First-principles data

In8GaSn2 (Immm) / r2SCAN / reflectance (450 nm): 87 % / reflectance (550 nm): 87 % / reflectance (633 nm): 86 % / reflectance (650 nm): 86 %
BaCaPt2Sn4 (Amm2) / r2SCAN / reflectance (450 nm): 46 % / reflectance (550 nm): 46 % / reflectance (633 nm): 46 % / reflectance (650 nm): 46 %
Ti3Mn2Pd (P4/mmm) / r2SCAN / reflectance (450 nm): 60 % / reflectance (550 nm): 58 % / reflectance (633 nm): 55 % / reflectance (650 nm): 55 %
SrLaGa (Pnma) / r2SCAN / reflectance (450 nm): 56 % / reflectance (550 nm): 57 % / reflectance (633 nm): 55 % / reflectance (650 nm): 55 %
MoNiIr (Imm2) / r2SCAN / reflectance (450 nm): 63 % / reflectance (550 nm): 62 % / reflectance (633 nm): 64 % / reflectance (650 nm): 65 %
NiIr2Pt (Pmm2) / r2SCAN / reflectance (450 nm): 74 % / reflectance (550 nm): 75 % / reflectance (633 nm): 77 % / reflectance (650 nm): 77 %
Ti4IrAg (P4/mmm) / r2SCAN / reflectance (450 nm): 59 % / reflectance (550 nm): 59 % / reflectance (633 nm): 56 % / reflectance (650 nm): 58 %
ScMn4Al8 (I4/mmm) / r2SCAN / reflectance (450 nm): 52 % / reflectance (550 nm): 54 % / reflectance (633 nm): 57 % / reflectance (650 nm): 57 %
Co3Ge7 (Im-3m) / r2SCAN / reflectance (450 nm): 55 % / reflectance (550 nm): 60 % / reflectance (633 nm): 57 % / reflectance (650 nm): 56 %
Ni2Pd2SnSi (P4mm) / r2SCAN / reflectance (450 nm): 47 % / reflectance (550 nm): 53 % / reflectance (633 nm): 55 % / reflectance (650 nm): 56 %
Sc5PdPt4 (P4/mmm) / r2SCAN / reflectance (450 nm): 15 % / reflectance (550 nm): 54 % / reflectance (633 nm): 59 % / reflectance (650 nm): 62 %
Sc3NiZn2 (P4/mmm) / r2SCAN / reflectance (450 nm): 42 % / reflectance (550 nm): 42 % / reflectance (633 nm): 41 % / reflectance (650 nm): 40 %